Simulation summary

## Ag₂ScAlO₄ in P3̄m1
DFT-HSE06 results
calculated energy gap: 2.92 eV